Simulation summary

Within ωB97M-V//r²SCAN+rVV10 with a CCSD(T) cluster correction, the etch step (*O)3SiF + HF(g) + NH3(g) → (*O)2SiF2 + *OH + NH3(g) (HF breaking the Si-O back bond, with NH3 as the proton's relay) on amorphous SiO2 surface with an OH density of 4.1 nm⁻² (bonded neighbors of one Si in the initial state: F (1.59 Å), O (1.60 Å), O (1.63 Å), O (1.63 Å), lateral cell area 1.45 nm²) (remark: r2SCAN+rVV10 missed its lab check on barriers; one patch of a glass that a learned potential made; one site of one small amorphous model; the reference surface relaxed to a lower form; the surface is metastable, as it has a lower form) is found to have an energy barrier from the adsorbed state of 0.54 eV, an E_TS relative to the separated reactants of -0.87 eV and a barrier for the reverse step, starting from the adsorbed products of 0.81 eV.